DFT results

According to DFT-r2SCAN, a neutral Al vacancy (site 2 of 3) in GaAl3N4 in P-1 (32-atom cell) has a net magnetic moment of the simulation cell (spin only) of 3.002 μ_B and a maximum local spin moment of 0.350 μ_B. According to SOGGA, a neutral krypton interstitial defect (Kr_i) in F3FrSr in #221 (supercell size: 35 atoms) has a computed largest energy gap near the Fermi level of 5.640 eV and a computed E_gap (HOMO-LUMO) of 5.640 eV. According to DFT-r2SCAN, Ti substituting for Sc (site 2 of 2) in Ba3Sc4O9 in R-3m (1 in 12) has a substitutional energy of 1.66 eV. According to DFT-HSE06, a (110) slab of Cu5Mg (around 10 Å thick, {311} surface in the parent cubic setting) has a computed Eg of 0.00 eV. According to DFT (LDA), neutral antisite tungsten on the selenium sublattice (W_Se) (site 2 of 2) in NbS4Se4W3 in #187 (36-atom simulation cell, with respect to the elemental phases) (remark: doubtful: it includes the strain energy of another functional's geometry) has a formation enthalpy of 4.64 eV. At the rev-vdW-DF2 level, Al4Au3SbSr2 in #115 shows a N(E) within ~0.4 eV of EF of 0.425 states/eV per atom. At the PET-OMat-S (machine-learned potential) level, Co3Fe2Ge in #164 shows a lowest zone-centre optic mode frequency (negative when imaginary) of 148.8 cm^-1. At the DFT (LDA) level, a (10-11)-oriented surface of O6SnTi2 in #162 (12.4 Å thick) (remark: doubtful: it includes the strain energy of another functional's geometry) shows an E_surf of 1.10 J m⁻². At the DFT-PBEsol level, a phosphorus atom occupying a nitrogen lattice site (P_N) in NZn3Zr3 in #227 (1 out of 4) (remark: doubtful: the average over energy may be far from the value at the Fermi level itself, and can even change the other way) shows a N(E) within ~0.4 eV of EF of 0.632 states/eV per atom. According to DFT-r2SCAN, a (001)-oriented surface of O2Pb in #62 (11.3 Å thick) has a nearest-neighbor distance averaged over all atoms of 2.114 Å, a separation of the film's two opposite outermost atomic planes of 10.57 Å and a separation of the closest pair of atoms of 2.000 Å. According to PBE0, a gallium atom occupying a tin lattice site (Ga_Sn) in beta-O4SnW (1 out of 4) has a computed largest energy gap near the Fermi level of 2.954 eV, a computed E_gap (HOMO-LUMO) of 2.954 eV, a net magnetic moment of the simulation cell (spin only) of 1 μ_B and a maximum local spin moment of 0.461 μ_B. In the lab, undoped O4SnW (β, P213) shows an optical gap of 2.91 eV (powder, microcubes). At the DFT-r2SCAN level, a neutral missing silicon atom (V_Si) (site 3 of 5) in Si5Sn in #36 (supercell size: 36 atoms) (remark: doubtful: a label or description may not fit the structure that was computed) shows a N(E) within ~0.4 eV of EF of 0.184 states/eV per atom. According to DFT-r2SCAN, a zinc atom occupying a lithium lattice site (Zn_Li) (site 3 of 3) in Li2NbO3 in #12 (1 out of 12) has a net magnetic moment of the simulation cell (spin only) of 1 μ_B and a maximum local spin moment of 0.248 μ_B. According to DFT-PBEsol, a copper atom occupying a calcium lattice site (Cu_Ca) (site 2 of 2) in AgCa2ScTe4 in #10 (1 out of 8) has a computed E_gap (HOMO-LUMO) of 0.000 eV. According to DFT-r2SCAN, I substituting for Se (4-fold site) in CuSe in Cmcm (1 in 18) has a substitutional energy of 0.48 eV. According to DFT-PBEsol, a neutral missing oxygen atom (V_O) (3-fold site) in As2FeO6Sr2 in #12 (supercell size: 33 atoms) has a net magnetic moment of the simulation cell (spin only) of 12 μ_B and a maximum local spin moment of 3.380 μ_B.